DFT results

Calculations on MoPd12Ga3 (P4/mmm) with DFT-r2SCAN yield a formation energy from the elements of -0.4 eV atom⁻¹.

Calculations on CaNb2O8Pa (I-4) with DFT-r2SCAN yield a formation energy from the elements of -3.3 eV atom⁻¹.

With DFT-r2SCAN, we obtain for Ga3La2Ru2 (P-1) a formation energy from the elements of -0.6 eV atom⁻¹.

With DFT-r2SCAN, we obtain for GaLa2Pd6Si (Pmmn) a formation energy from the elements of -0.8 eV atom⁻¹.

With DFT-r2SCAN, we obtain for CaNa6O4 (P63mc) a formation energy from the elements of -1.6 eV atom⁻¹.

Calculations on Li3PuSb2 (P-3m1) with DFT-r2SCAN yield a formation energy from the elements of -0.9 eV atom⁻¹.

With DFT-r2SCAN, we obtain for Na3Ga2RhO6 (C2/m) a formation energy from the elements of -1.8 eV atom⁻¹.

With DFT-r2SCAN, we obtain for Na2YPuS4 (P2/m) a formation energy from the elements of -2.0 eV atom⁻¹.

With r2SCAN+rVV10, we obtain for C6H8MnO4S2 (P21212) a formation energy from the elements of -0.6 eV atom⁻¹.

Calculations on NaSrPuCl6 (P-31c) with r2SCAN+U yield a formation energy from the elements of -2.5 eV atom⁻¹.

Calculations on AlLa5O13Si2 (Pm) with DFT-r2SCAN yield a formation energy from the elements of -3.6 eV atom⁻¹.

With DFT-r2SCAN, we obtain for Ca3Cu2Ga4 (C2/m) a formation energy from the elements of -0.4 eV atom⁻¹.

With DFT-r2SCAN, we obtain for Ti4AuSiC2 (P-6m2) a formation energy from the elements of -0.8 eV atom⁻¹.

Calculations on Cl2F4OsTl2 (C2/m) with DFT-r2SCAN yield a formation energy from the elements of -1.6 eV atom⁻¹.

Calculations on Br8CeCsSn2 (P-1) with r2SCAN+U yield a formation energy from the elements of -1.5 eV atom⁻¹.

Calculations on Na3NpSe6Y2 (C2/m) with r2SCAN+rVV10 yield a formation energy from the elements of -1.9 eV atom⁻¹.